Calculated properties

SnGe<sub>2</sub>Si<sub>5</sub> (Pmm2, no. 25) ((100) biaxial strain, ε<sub>∥</sub> = -3.6%, ε<sub>⊥</sub> = 0) was studied in LDA, where its min. optical phonon freq. at Γ (imag. as negative) equals 57.80 cm^-1. ScIr2Ga (Fm-3m) (-1% biaxial strain in the (110) plane) was studied in GGA-PBEsol, where its min. optical phonon freq. at Γ (imag. as negative) equals 155.9 cm^-1. Within GGA-PBEsol, Cu2ScLaO4 (P-3m1, No. 164) is found to have a min. optical phonon freq. at Γ (imag. as negative) of 35.68 cm^-1. Cs<sub>2</sub>InGaH<sub>4</sub> (Amm2, no. 38) was studied in PET-OMAD-S+D3(BJ) (machine-learned potential), where its min. optical phonon freq. at Γ (imag. as negative) equals 55.09 cm^-1. HgBe4S5 (I-4m2) was studied in HSE, where its min. optical phonon freq. at Γ (imag. as negative) equals 36.97 cm^-1. Within GGA-PBEsol, LuCr<sub>2</sub>Si<sub>2</sub> (I4/mmm, no. 139) is found to have a min. optical phonon freq. at Γ (imag. as negative) of 101.7 cm^-1. Within r²SCAN, Zn<sub>2</sub>Ge<sub>2</sub>P<sub>3</sub>Sb (C2, no. 5) (uniaxial strain ε = -2.4% along [010]) is found to have a min. optical phonon freq. at Γ (imag. as negative) of 81.94 cm^-1. Within optB88-vdW, Bi<sub>3</sub>SbSe<sub>6</sub> (R3m, no. 160) is found to have a min. optical phonon freq. at Γ (imag. as negative) of 18.65 cm^-1. KAgZn3O4 (Cm) (+0.8% biaxial strain in the (010) plane) was studied in MACE-MPA-0 (machine-learned potential), where its min. optical phonon freq. at Γ (imag. as negative) equals 39.68 cm^-1. Sr<sub>2</sub>GeO<sub>4</sub> (I4/mmm, no. 139) was studied in r²SCAN, where its min. optical phonon freq. at Γ (imag. as negative) equals 131.4 cm^-1, its orientationally averaged electronic relative permittivity ε<sub>r</sub>,∞ equals 3.742, its static refractive index n(0) averaged over directions equals 1.935 and its optical anisotropy Δn (n<sub>e</sub> − n<sub>o</sub>) equals -0.004. LuZr<sub>3</sub>In<sub>2</sub> (P-3m1, no. 164) was studied in HSE, where its min. optical phonon freq. at Γ (imag. as negative) equals 71.64 cm^-1. Ba<sub>2</sub>CaTe<sub>3</sub> (P-3m1, no. 164) was studied in LDA, where its min. optical phonon freq. at Γ (imag. as negative) equals 59.83 cm^-1.